Simulation summary

Compound  Symmetry  Case  Method  Density of states within about 0.4 eV of the Fermi level [states/eV per atom]
HfTa4Nb2C7  C2/m, No. 12  -  r2SCAN-L  0.311
Sn5Ge7  P3  In substituting for Sn (next to 1 Ge and 3 Sn), 1 in 15  r2SCAN+SOC  0.117